At the SevenNet-0+D3(BJ) (machine-learned potential) level, InAlO3 (space group R3c) shows a formation enthalpy of -2.35 eV per atom.
At the MACE-MPA-0 (machine-learned potential) level, ordered Ta0.2Nb0.8N (space group P-6m2) shows a formation enthalpy of -1.09 eV per atom.
According to PBE, Fe3CdSn (space group R3m) has a formation enthalpy of 0.15 eV per atom.
According to PBEsol, ordered Sc0.5Al0.5N (space group P-3m1) has a formation enthalpy of -1.66 eV per atom.